Computed values

formula  symmetry  case  method  remark  result
potassium zinc mercury antimonide K3ZnHg2Sb3  R32, #155  -  revPBE+D3(BJ)  -  density of states N(E) averaged over approximately EF ± 0.4 eV 0.057 states/eV per atom; KHgSb–KZnSb mixing energy (P-6m2 endmembers as reference) 2.945 meV atom⁻¹
Mn-Fe-Pt-Ni compound MnFePtNi5  Immm, #71  Pt-site Cu (Cu(Pt)), 1-in-4 replacement  PBEsol  -  density of states N(E) averaged over approximately EF ± 0.4 eV 0.848 states/eV per atom; spin polarisation near the Fermi level -24.67 %; total magnetic moment per cell 37.74 μ_B; largest on-site spin moment 3.152 μ_B
ordered TiTa0.5Nb0.5Ru2  P4/mmm, #123  Ta-site Bi (Bi(Ta)), 1-in-4 replacement  PBE  doubtful  density of states N(E) averaged over approximately EF ± 0.4 eV 0.778 states/eV per atom
Ca2Pb3Sn3  P-4m2  -  PBE  doubtful  density of states N(E) averaged over approximately EF ± 0.4 eV 0.474 states/eV per atom
Hg5STe4  R3m  Cl substituting for Te (site 3 of 4), 8.33% Cl  PBE  doubtful  density of states N(E) averaged over approximately EF ± 0.4 eV 0.110 states/eV per atom
KLaMoO4  P4/nmm  Bi substituting for Mo, 1 in 4  vdW-DF-C09  -  density of states N(E) averaged over approximately EF ± 0.4 eV 0.290 states/eV per atom; spin polarisation near the Fermi level 40.05 %; total magnetic moment per cell 3.643 μ_B; largest on-site spin moment 0.814 μ_B
vanadium bismuth antimonide V6BiSb3  R3m, #160  -  PBEsol  -  density of states N(E) averaged over approximately EF ± 0.4 eV 0.870 states/eV per atom
hafnium carbide HfC  I4/mmm, #139  C-site N (N(C)), -0.8% biaxial strain in the (001) plane, 1/16 doping  PBE  -  density of states N(E) averaged over approximately EF ± 0.4 eV 0.143 states/eV per atom
ordered In0.5Ga0.5Te  P4/mmm, #123  -  r²SCAN+SOC  -  density of states N(E) averaged over approximately EF ± 0.4 eV 0.381 states/eV per atom
Na2NBr  P-6m2  O substituting for N, 1 in 8  PBEsol  -  density of states N(E) averaged over approximately EF ± 0.4 eV 0.323 states/eV per atom
magnesium indium arsenide Mg10InAs  Amm2, #38  -  r2SCAN  -  density of states N(E) averaged over approximately EF ± 0.4 eV 0.364 states/eV per atom
Rh-Al compound Rh2Al5  P6_3/mmc, #194  -  PBE  -  density of states N(E) averaged over approximately EF ± 0.4 eV 0.181 states/eV per atom